According to harmonic transition-state theory on r2SCAN+rVV10//rev-vdW-DF2, the reaction IrCp(CO)2* → Ir(CO)2* + (Cp)* on Ir(111) precovered with 5.6 CO per nm² (1.61 nm² cell) (remark: the same calculation in rev-vdW-DF2 missed its lab check on clean surfaces' barriers; may be too fast, as any rise to the separated fragments isn't counted) has a log10 of the probability of reaction per impinging gas molecule at 300 °C, provided the layer does not block it of 0.0. According to GGA-PBEsol, a lone Mo adatom at a square-microfaceted A step on Zn(0001) (remark: the same calculation in r2SCAN+rVV10 missed its lab check on barriers; the adatom is metastable, as it's lower once it enters or rearranges the surface; the adatom is partly embedded, or the surface buckles under it; probably depends on the cell's size; functionals disagree on its spin) has a step-edge diffusion barrier (hopping along the step's foot) of 0.942 eV. According to HSE06 on r2SCAN geometries, an O atom (bonded to 3 Zn; to 1 In and 3 Zn without the defect; 1.49 Å from the defect) at interstitial H (charge +1; as a hydroxyl; nearest metals In at 2.4 Å, Zn at 2.4 Å, Zn at 2.5 Å, Zn at 2.6 Å and Zn at 2.7 Å) in amorphous 2:1:3 indium-gallium-zinc oxide (remark: such values missed their lab check; a learned potential made the glass) has a ¹⁷O quadrupolar coupling constant C_Q of -3.24 MHz. According to B2GP-PLYP-D3(BJ)//ωB97X-D3(BJ), gaseous IrCp(NCMe) (name: (acetonitrile)(cyclopentadienyl)iridium) (remark: not checked against measurements) has a vertical ionisation energy (VIE) of 7.75 eV, an adiabatic ionization energy (AIE) including structural rearrangement of the cation of 6.94 eV, an electron affinity (vertical) of 0.20 eV and an anion vertical electron detachment energy (VEDE) of 0.78 eV.